Within HSE06 ΔSCF on r2SCAN geometries, the complex formed by a potassium interstitial and substitutional magnesium on the silicon site in quartz (SiO2) (P3221) (charge -1, atom: K with 9 O at 2.40 to 3.01 Å, 1 Mg at 2.80 Å and 2 Si at 3.04 to 3.08 Å, part of the defect) (remark: such values missed their lab check, which had only other elements) is found to have a core-level K 2p binding-energy shift (relative to interstitial K at charge +1) of -2.31 eV. SnO2 (P42/mnm) with a substitutional germanium concentration of 1.1×10²¹ cm⁻³ (4.17% of the tin positions) (non-SOC calculation, ordered array of neutral impurities, host at its undoped r2SCAN lattice constants) was studied in HSE06 on r2SCAN geometries (remark: not checked against measurements), where its shift of the valence band edge on doping (aligned at the host's cores) equals 0.057 eV, its spectral weight kept by the valence band edge equals 97 %, its share of the valence band edge on Ge equals 0.0 %, its shift of the conduction band edge on doping (aligned at the host's cores) equals -0.076 eV, its spectral weight kept by the conduction band edge equals 99 % and its share of the conduction band edge on Ge equals 2.8 %. hydrogen interstitial defect in a-In-Zn-O, In/Zn = 1/5 (structure 1, 150 atoms per cell) was studied in r2SCAN + transition-state theory (remark: a learned potential made the glass; not checked against measurements), where its ratio of the proton's diffusivity to the deuteron's (at 100 °C) equals 2.2, its ratio of the proton's diffusivity to the deuteron's (at 200 °C) equals 1.8, its ratio of the proton's diffusivity to the deuteron's (at 300 °C) equals 1.6 and its ratio of the proton's diffusivity to the deuteron's (at 400 °C) equals 1.5. polar orthorhombic (Pca21) ZrO2 with Y on 6.25% of the cation sites and compensating vacancies on 1.56% of the O sites ((001) film, -1% biaxial strain, Zr30Y2O63 SQS cell, single domain, axis 1 = long axis, axis 3 ∥ P (fluorite reference)) was studied in r²SCAN (remark: not checked against measurements), where its piezoelectric constant d33,f of a clamped film (along its normal) equals -2.57 pm/V.